Simulation summary

Task: estimate the r2SCAN meta-GGA result for an O atom (bonded to 1 Ga and 2 Zn; to 1 In, 1 Ga and 1 Zn without the defect; 3.29 Å from the defect) at an O vacancy holding one H (charge -1; as H on metal; the missing O was bonded to 1 In, 1 Ga and 1 Zn; nearest metals In at 1.5 Å, Ga at 1.7 Å, Zn at 1.9 Å, Zn at 3.4 Å and Zn at 3.4 Å) in InGaZnO4 in a low-density amorphous state at 5.24 g/cm³ (remark: not checked against measurements; a learned potential made the glass; metals trap two of the electrons, and in HSE06 such forms are almost never as stable as charge +1; without the cell's charged background, about 0.2 eV higher per unit of positive charge; with the core hole its sign may differ).
Answer: initial-state O 1s binding-energy shift (relative to its element's mean in the defect-free film) -0.60 eV and initial-state O 1s binding-energy shift (relative to the same atom without the defect) -0.19 eV

Task: estimate the r2SCAN meta-GGA result for an O atom (bonded to 2 In, 1 Ga and 1 Zn; 3.96 Å from the defect) at interstitial H (charge -1; as a hydroxyl; nearest metals Zn at 2.4 Å, Zn at 2.5 Å, In at 2.6 Å, In at 2.8 Å and In at 3.0 Å) in a-In–Ga–Zn–O with cation ratio In:Ga:Zn = 2:1:1 (remark: not checked against measurements; a learned potential made the glass; metals trap two of the electrons, and in HSE06 such forms are almost never as stable as charge +1; without the cell's charged background, about 0.2 eV higher per unit of positive charge; with the core hole its sign may differ).
Answer: initial-state O 1s binding-energy shift (relative to its element's mean in the defect-free film) 0.20 eV and initial-state O 1s binding-energy shift (relative to the same atom without the defect) -0.05 eV

Q: What does r2SCAN meta-GGA give for an O atom (bonded to 2 Ga and 1 Zn; 3.96 Å from the defect) at an O vacancy (charge 0; the missing O was bonded to 1 In and 2 Ga; nearest metals In at 1.6 Å, Ga at 1.7 Å, Ga at 2.1 Å, Ga at 3.5 Å and Ga at 3.7 Å) in a-In–Ga–Zn–O with cation ratio In:Ga:Zn = 1:2:1 (remark: not checked against measurements; a learned potential made the glass; with the core hole its sign may differ)?
A: The initial-state O 1s binding-energy shift (relative to its element's mean in the defect-free film) is -0.17 eV and the initial-state O 1s binding-energy shift (relative to the same atom without the defect) is 0.05 eV.

Task: estimate the r2SCAN meta-GGA result for an O atom (bonded to 2 In and 1 Ga; 2.96 Å from the defect) at interstitial H (charge -1; as a hydroxyl; nearest metals Ga at 2.4 Å, Ga at 2.5 Å, Ga at 2.5 Å, Ga at 2.7 Å and In at 3.3 Å) in amorphous In-Ga-Zn oxide (In:Ga:Zn = 1:3:2) (remark: not checked against measurements; a learned potential made the glass; it may ionize in a larger cell; metals trap two of the electrons, and in HSE06 such forms are almost never as stable as charge +1; without the cell's charged background, about 0.2 eV higher per unit of positive charge; with the core hole its sign may differ).
Answer: initial-state O 1s binding-energy shift (relative to its element's mean in the defect-free film) -0.61 eV and initial-state O 1s binding-energy shift (relative to the same atom without the defect) -0.11 eV

Task: estimate the r2SCAN meta-GGA result for an O atom (bonded to 3 Ga; 3.07 Å from the defect) at an O vacancy holding one H (charge -1; as H on metal; the missing O was bonded to 4 Ga; nearest metals Ga at 1.9 Å, Ga at 2.1 Å, Ga at 2.2 Å, Ga at 2.3 Å and Ga at 3.2 Å) in Ga2O3 in the amorphous phase (remark: not checked against measurements; a learned potential made the glass; metals trap two of the electrons, and in HSE06 such forms are almost never as stable as charge +1; without the cell's charged background, about 0.2 eV higher per unit of positive charge; with the core hole its sign may differ).
Answer: initial-state O 1s binding-energy shift (relative to its element's mean in the defect-free film) -0.41 eV and initial-state O 1s binding-energy shift (relative to the same atom without the defect) -0.47 eV

Task: estimate the r2SCAN meta-GGA result for an O atom (bonded to 2 Ga and 1 Zn; 3.54 Å from the defect) at interstitial H (charge -1; as H on metal; nearest metals Ga at 1.6 Å, Zn at 2.1 Å, Ga at 2.6 Å, Zn at 2.7 Å and Ga at 3.1 Å) in a-In–Ga–Zn–O with cation ratio In:Ga:Zn = 1:1:2 (remark: not checked against measurements; a learned potential made the glass; usually not the lowest form at this charge; without the cell's charged background, about 0.2 eV higher per unit of positive charge; with the core hole its sign may differ).
Answer: initial-state O 1s binding-energy shift (relative to its element's mean in the defect-free film) -0.12 eV and initial-state O 1s binding-energy shift (relative to the same atom without the defect) -0.25 eV